Simulation summary

When the reaction O-H* + Ti(OtBu)4 → O-Ti(OtBu)3* + tBuOH (first ligand exchange) on α-cristobalite SiO2(101) with 4.9 single silanols per nm² (1.63 nm² cell) is calculated with HSE06-D3(BJ)//r2SCAN+rVV10 (remark: not checked against measurements), the binding energy of the reactant to the surface (negative if bound) is -1.34 eV, the ΔE_rxn (separated reactants → separated products) is -1.21 eV, the energy of reaction ΔEr at the most favourable site studied (reactants and products both separated) is -1.29 eV, the ΔE_rxn from separated reactants to products still adsorbed on the surface is -0.97 eV and the E_des of the gas-phase product is -0.24 eV.

When the etch step (*Si)GeBr3 + Br2(g) → *SiBr + GeBr4(g) (Br2 breaking the last Ge-Si back bond) on Si(111) surface with each topmost Si atom bonded to one H atom (computational cell spanning 1.15 nm² in the surface plane) is calculated with rev-vdW-DF2//r2SCAN+rVV10 (remark: not checked against measurements), the adsorption energy ΔE_ads of the unreacted species (more negative = more strongly bound) is -0.44 eV and the ΔE (separated reactants → separated products) is -1.68 eV.